{"formula": "YSi₂", "case": "(10-11)-cut slab, about 8 Å thick, with Ga for the outermost Si", "xc": "N12", "D(E) averaged from about 0.2 eV below to about 0.2 eV above E_F [states/eV per atom]": 0.453}
{"formula": "orthorhombic TiTa₅W₆", "sg": "Immm", "case": "(001) surface plane, 6.8 Å film", "xc": "TM", "D(E) averaged from about 0.2 eV below to about 0.2 eV above E_F [states/eV per atom]": 1.021}
{"formula": "TaNb2Si2", "sg": "P4/mbm", "xc": "rev-vdW-DF2", "D(E) averaged from about 0.2 eV below to about 0.2 eV above E_F [states/eV per atom]": 0.607}
{"formula": "trigonal MnIr₃Al₂", "sg": "P-3m1", "case": "(10-10) surface plane, 14.7 Å film", "xc": "r2SCAN meta-GGA", "D(E) averaged from about 0.2 eV below to about 0.2 eV above E_F [states/eV per atom]": 0.342, "spin polarization around the Fermi energy [%]": 35.90, "largest single-site spin moment (m_max) [μ_B]": 3.788}